Calculated properties

When BaCdAs2O7 in P-1 is calculated with r2SCAN, the distance to the convex hull is 0.0 meV per atom, the cohesive energy (E_coh) is 4.48 eV/atom and the ρ_calc is 5.27 g cm⁻³.
We ran r2SCAN on monoclinic In1 S8 Ti5 in C2/m and found that its ρ × λ (worst axis) is 121 ×10⁻¹⁶ Ω m².